DFT results

crystal  case  functional  remark  result
indium gallium oxide (amorphous, 1 In per 5 Ga)  hydroxyl's O at interstitial H (charge -1; with two electrons trapped on metals)  r2SCAN ΔSCF  a learned potential made the glass; some sites include a lasting rearrangement of the glass; most sites are probably less stable than at charge +1  scatter (1σ) of the core-level O 1s binding-energy shift (over 8 sites) 0.39 eV
amorphous phase of In-Ga-Zn-O with 5:1:3 cation stoichiometry  hydroxyl's O at interstitial H (charge +1)  r2SCAN ΔSCF  a learned potential made the glass; some sites aren't minima in HSE06; some sites include a lasting rearrangement of the glass  scatter (1σ) of the core-level O 1s binding-energy shift (over 16 sites) 0.41 eV
indium zinc oxide (amorphous, 2 In per 1 Zn)  hydroxyl's O at interstitial H (charge +1)  r2SCAN ΔSCF  a learned potential made the glass; some sites include a lasting rearrangement of the glass  scatter (1σ) of the core-level O 1s binding-energy shift (over 8 sites) 0.40 eV
InGaZnO$_4$ (amorphous, quench rate = 3 K/ps)  hydroxyl's O at an O vacancy holding two H (charge +2)  HSE06 ΔSCF on r2SCAN geometries  a learned potential made the glass; some sites include a lasting rearrangement of the glass  scatter (1σ) of the core-level O 1s binding-energy shift (over 7 sites) 0.50 eV
gallium zinc oxide (amorphous, 1 Ga per 5 Zn)  O atom (of those within 4 Å) whose 1s level changes most at an O vacancy holding one H (charge +1)  HSE06 ΔSCF on r2SCAN geometries  not checked against measurements; a learned potential made the glass; some sites include a lasting rearrangement of the glass  scatter (1σ) of the core-level O 1s binding-energy shift (over 6 sites) 0.59 eV
indium zinc oxide (amorphous, 1 In per 1 Zn)  hydroxyl's O at an O vacancy holding two H (charge +2)  r2SCAN ΔSCF  a learned potential made the glass; some sites aren't minima in HSE06  scatter (1σ) of the core-level O 1s binding-energy shift (over 4 sites) 0.27 eV
amorphous In-Zn oxide (In:Zn = 1:3)  hydroxyl's O at an O vacancy holding two H (charge +2)  HSE06 ΔSCF on r2SCAN geometries  a learned potential made the glass  scatter (1σ) of the core-level O 1s binding-energy shift (over 4 sites) 0.12 eV
amorphous In$_2$O$_3$  O atom (of those within 4 Å) whose 1s level changes most at an O vacancy holding one H (charge +1)  HSE06 ΔSCF on r2SCAN geometries  not checked against measurements; a learned potential made the glass; some sites include a lasting rearrangement of the glass  scatter (1σ) of the core-level O 1s binding-energy shift (over 12 sites) 0.33 eV